Computed values

HISS gives interstitial oxygen near the interface of SiO2 with Si0.75Ge0.25(001) pseudomorphically strained to Si (3.7 Å into the amorphous SiO2 from interface 2, bonded to 1 O + 1 Si at charge 0, bonded to 2 Si at charge -2) (remark: one site in one model; the defect moves or rebonds away from this site; its depth differs with its charge; the same calculation in HSE06 missed its lab check) an effective correlation energy U (charge -1) of 0.85 eV. r²SCAN+rVV10 gives the reaction Zn(CH3)2(g) → ZnCH3* + CH3* (dissociative adsorption; ZnCH3 goes to the As atom and CH3 to the In atom) at a threefold atom at the trench's edge and the dimer atom that it bears (bare In and bare As) on clean InAs(001)-β2(2×4) (2.96 nm² cell) (remark: not checked against measurements) an adsorption energy before reaction (negative if bound) of -0.86 eV and a reaction energy (from the separated reactants to the product) of -0.99 eV. RPBE//r²SCAN+rVV10 gives the etch step (*Ge)GeH3 + H(g) → *Ge• + GeH4(g) (H• breaking the last Ge-Ge back bond) on Ge(111) whose top-layer Ge atoms each carry one H (1.25 nm² cell) (remark: not checked against measurements) a reaction energy (from the separated reactants to the separated products) of -1.41 eV, a reaction energy (from the separated reactants to the adsorbed products, before desorption) of -1.32 eV and a desorption energy of the gaseous product of -0.08 eV. r²SCAN gives an O atom (bonded to 1 Ga and 3 Zn; 3.43 Å from the defect) at an O vacancy (charge +2; the missing O was bonded to 1 In and 3 Zn; nearest metals Zn at 2.2 Å, Zn at 2.2 Å, Zn at 2.3 Å, In at 2.4 Å and Zn at 3.0 Å) in a-In–Ga–Zn–O with cation ratio In:Ga:Zn = 1:3:6 (remark: not checked against measurements; a learned potential made the glass; includes a lasting rearrangement of the glass; without the cell's charged background, about 0.2 eV higher per unit of positive charge; with the core hole its sign may differ) an initial-state O 1s binding-energy shift (relative to its element's mean in the defect-free film) of -0.42 eV and an initial-state O 1s binding-energy shift (relative to the same atom without the defect) of -0.27 eV. r²SCAN predicts that the sodium-vacancy pair (Na_Zn–V_O) in wurtzite ZnO (P6_3mc) (net spin 0 μB at charge +1 and 1 μB at charge 0) (remark: one charge is never the lowest (negative U); one charge would lose its carrier to a band; such energies were too low in their lab check) has a vertical photoionization energy (electron release from charge 0) of 0.95 eV and a vertical emission energy if radiative (hole capture at charge 0) of 0.31 eV. HISS predicts that interstitial C near the interface of nitrided SiO2 on 4H-SiC(11-20) (7.3 Å into the 4H-SiC from interface 2, bonded to 1 C + 2 Si at charge +2, bonded to 1 C + 3 Si at charge -2) (remark: one site in one model; the same calculation in HSE06 missed its lab check) has a transition level above valence band of 4H-SiC (+2/+1) of 1.01 eV, a transition level above valence band of 4H-SiC (+1/0) of 1.74 eV, a transition level above valence band of 4H-SiC (0/-1) of 3.13 eV and a transition level above valence band of 4H-SiC (-1/-2) of 3.31 eV. G0W0@ωB97X-D3(BJ)//ωB97X-D3(BJ) gives gaseous AgF2 (name: silver difluoride) (remark: not checked against measurements) a binding energy of occupied level 7 (counted from the highest, with levels of like energy grouped) of 16.1 eV, a binding energy of occupied level 8 (counted from the highest, with levels of like energy grouped) of 16.1 eV, a binding energy of occupied level 9 (counted from the highest, with levels of like energy grouped) of 16.7 eV, a binding energy of occupied level 10 (counted from the highest, with levels of like energy grouped) of 17.7 eV, a binding energy of occupied level 11 (counted from the highest, with levels of like energy grouped) of 34.6 eV and a binding energy of occupied level 12 (counted from the highest, with levels of like energy grouped) of 35.1 eV. r²SCAN gives InGaZnO4 (R3m) with Ta on 4% of the Ga sites (4.9×10²⁰ cm⁻³) (crystal with Ga and Zn in separate layers, periodic array of neutral dopants, at the undoped r2SCAN lattice, site symmetry 3m) (remark: not checked against measurements) a mean nearest-neighbor distance of Ta of 1.927 Å, a shortest nearest-neighbor distance of Ta of 1.893 Å, a longest nearest-neighbor distance of Ta of 1.988 Å, a displacement of Ta from the lattice site of 0.00 Å and a mean nearest-neighbor distance of the replaced atom in the undoped host of 1.932 Å. r²SCAN gives indium at the coincidence-lattice interface between Cu(111) and the C-terminated (-1-1-1) face of cubic 3C-SiC (one solute atom per 0.72 nm², matched at 13:9 surface cells, rotated by 13.9°, SiC strained by -1.4% and -1.4%) (remark: this method missed its lab check; an idealized interface, with no sites tried inside the SiC; includes a transfer of charge that parted faces wouldn't have) a Rice-Wang change in the work of separation per solute atom (negative if embrittling) (solute on the SiC fracture surface) of -1.50 eV and a change in the work of separation per area (solute on the SiC fracture surface) of -0.33 J/m². r²SCAN molecular dynamics gives the antimony recoil atom in GaSb (F-43m) (bonded to 4 Ga, 144-atom cell at 0 K, kicked along [0.75 0.4 1], 54° from pointing at a bonded neighbour, on a line that passes 1.4 Å from the Sb atom 4.1 Å ahead) a farthest excursion of the struck atom (after a recoil of 6.91 eV) of 2.35 Å, a farthest excursion of the struck atom (after a recoil of 8.29 eV) of 2.61 Å, a farthest excursion of the struck atom (after a recoil of 9.95 eV) of 2.94 Å, a farthest excursion of the struck atom (after a recoil of 11.9 eV) of 3.61 Å, a farthest excursion of the struck atom (after a recoil of 13.1 eV) of 4.89 Å and a farthest excursion of the struck atom (after a recoil of 14.3 eV) of 5.60 Å. rev-vdW-DF2 gives AlH2(Me-amd)/Co(0001) (Me-amd: N,N'-dimethylacetamidinate) (remark: this method missed its lab check on binding energies) a harmonic free energy of adsorption at 10 Pa (200 °C) of -0.80 eV, a harmonic free energy of adsorption at 10 Pa (300 °C) of -0.48 eV and a harmonic free energy of adsorption at 10 Pa (400 °C) of -0.17 eV. r²SCAN on r²SCAN+rVV10 geometries predicts that a surface N atom (bonded to 3 Si; 0.4 Å below the adsorbate-free surface's top heavy atom) beside reacted CF4 (split into CF2 (on N) and 2 × F (on Si)) on adsorbate-free β-Si3N4(0001) (coverage 0.67 per nm²) (remark: the surface is metastable, as it has a lower form; other products may be lower) has a Bader charge of N (ground state) of -2.23 e and a Bader charge of N (with the core hole, counting its charge) of -1.69 e.